Calculated properties

## germanium (100)-(2×1) with a single hydrogen on each dimer atom, after 3.1 H per nm² are replaced by bromine, in-plane supercell area: 1.28 nm2
r2SCAN+rVV10 results
remark: from a provisional projection
mean Br-Ge ICOHP for added Br bonded to 1 Ge: -5.64 eV
mean ICOBI per Br–Ge bond, added Br with 1 Ge neighbors: 0.90